Computed values

According to DD-RSH-CAM, Bi on Se's site in Zn4SeS3 (P-43m) (an ordered alloy) (remark: this charge state isn't settled) has a Bi–Zn nearest-neighbour bond length for charge +1 of 2.67 Å, an off-center distance of the Bi dopant, charge state +1 of 0.07 Å, a Bi–Zn nearest-neighbour bond length for charge 0 of 2.61 Å, an off-center distance of the Bi dopant, charge state 0 of 0.02 Å, a Bi–Zn nearest-neighbour bond length for charge -1 of 2.53 Å and an off-center distance of the Bi dopant, charge state -1 of 0.01 Å.